Computed values

DFT-PBE gives SnGeO4 [Cmmm] (-0.75% uniaxial strain along [010]) (remark: doubtful) an ε_s of 14.3.

DFT-PBEsol gives wurtzite ZnSe [P63mc] (+0.75% biaxial strain in the (0001) plane) (remark: doubtful) an ε_s of 10.1. Experimentally, unstrained ZnSe (cubic, F-43m) has a static permittivity of 9.1 (300 K).